PBEsol gives Va_{Cu}× in CrCuS2 (space group No. 160) (28 atoms per supercell, pure elements as reference) a defect formation energy of 0.08 eV. PET-MAD-S 1.6+D3(BJ) (machine-learned potential) gives Se_{i}× in Sn2S3Se (space group No. 46) (24 atoms per supercell, pure elements as reference) a defect formation energy of 1.82 eV. PBEsol predicts that Va_{Sc}× (site 1 of 2) in Sc2YLaO6 (space group No. 146) (30 atoms per supercell, pure elements as reference) has a defect formation energy of 11.19 eV. LDA predicts that Pt_{Ti}× in PtTiSi (space group No. 119) (biaxial ε∥ = -0.8%, (001) plane in the ordered lattice's basis, cell size 24 atoms, μi at pure-element values) (remark: doubtful: it includes the strain energy of another functional's geometry) has a defect formation energy of 4.04 eV.